Computed values

compound & symmetry & system & functional & result \\
\hline
zirconium vanadium ruthenium silicide Zr$_2$VRu$_3$Si$_3$ & #38 & under uniaxial strain of -4.5% in the [100] direction & DFT-PBEsol & lattice parameter a 3.474 Å; b lattice parameter 11.28 Å; lattice parameter c 6.723 Å; mass per unit volume 7.824 g/cm³; mean distance to the closest neighbouring atom 2.494 Å; shortest bond length from Zr to its first coordination sphere 2.721 Å \\
Ti$_2$NBr & #187 & under biaxial strain of +2% in the (0001) plane & DFT-PBEsol & min. optical phonon freq. at Γ (imag. as negative) 160.1 cm⁻¹ \\
gold silver antimonide AuAg$_2$Sb$_3$ & #38 & - & DFT-PBE & electronic DOS in a window of about ±0.2 eV centered on the Fermi energy 0.438 states/eV per atom \\
BiTaSe4 & P2/m & - & PBE+D3(BJ) & E$_f$ -0.50 eV atom⁻¹ \\
zirconium titanium niobium nitride Zr$_2$Ti$_2$NbN$_5$ & #12 & under biaxial strain of -2% in the (001) plane & DFT (LDA) & electronic DOS in a window of about ±0.2 eV centered on the Fermi energy 0.385 states/eV per atom \\
lead-tin yellow type I (Pb$_2$SnO$_4$) & #135 & under biaxial strain of +2.4% in the (100) plane & PBEsol0 & calculated minimum direct energy gap 3.777 eV \\
Zn5S2Se3 & I-4m2 & - & DFT-PBE & E$_f$ -0.74 eV atom⁻¹ \\
SnSi$_3$O$_8$ & #10 & under biaxial strain of +1.6% in the (001) plane, other dimensions fixed & DFT-PBEsol & mean distance to the closest neighbouring atom 1.829 Å; shortest bond length from Si to its first coordination sphere 1.804 Å; longest Si–X distance (X = first-shell neighbor) 1.855 Å \\